Computed values

At the HSE06 hybrid DFT level, a (100)-oriented surface of HgZnTe2 (No. 31) (4.4 Å thin film) shows an electron affinity of 3.22 eV.

At the r2SCAN+rVV10 level, Nb2Ni (I4/mcm) shows a volume per atom of 15.5 Å3/atom.

According to PBEsol+D3, CdBe2Se3 (No. 9) has a theoretical band gap Eg of 2.23 eV.

At the HSE06 hybrid DFT level, a neutral Sb vacancy (next to 8 Cs and 3 Rb) in Cs4RbKSb2 (P-6m2) (32-atom cell) (remark: doubtful) shows a theoretical widest gap in the density of states around EF of 0.301 eV, a theoretical highest occupied to lowest unoccupied eigenvalue gap of 0.301 eV and a total spin magnetic moment of the cell of 1 Bohr magnetons.

At the DFT (PBEsol) level, K2CdSnS4 (No. 82) shows a hole effective mass (harmonic mean over directions) of 0.786 mₑ.

According to r2SCAN meta-GGA, a (110)-oriented surface of Cu5Al4 (No. 139) (16.7 Å thin film) has a specific surface energy of 1.50 J/m^2.

At the r2SCAN meta-GGA level, a substitutional zinc impurity at the germanium site (Zn_{Ge}) in Zr3PdAl3Ge2 (No. 157) (1/6 substitution) shows a DOS within ~0.4 eV of EF of 0.598 states/eV per atom.

According to AK13, a substitutional gallium impurity at the tin site (Ga_{Sn}) in MgPbSnSe3 (No. 156) (1/4 substitution) (remark: doubtful: the moment doesn't fit the electron count, so bands are partly filled on this k-mesh) has a total spin magnetic moment of the cell of 0.888 Bohr magnetons and a maximum atom-resolved spin moment of 0.228 Bohr magnetons.

At the r2SCAN+SOC level, a (100)-oriented surface of Ta2Mo (No. 12) (8.0 Å thin film) (remark: doubtful: it includes the strain energy of another functional's geometry) shows a specific surface energy of 3.17 J/m^2.

According to r2SCAN meta-GGA, TiRuCoGe (No. 216) has a theoretical band gap Eg of 0.00 eV.

At the r2SCAN+rVV10 level, a substitutional titanium impurity at the molybdenum site (Ti_{Mo}) in wolframite-type nickel(II) molybdate (No. 13) (1/8 substitution) (remark: not the ground state) shows a total spin magnetic moment of the cell of 14 Bohr magnetons and a maximum atom-resolved spin moment of 1.601 Bohr magnetons.

At the r2SCAN meta-GGA level, a substitutional oxygen impurity at the fluorine site (O_{F}) (site 1 of 2) in WHg2TlF6 (No. 71) (1/18 substitution) shows a DOS within ~0.4 eV of EF of 0.642 states/eV per atom.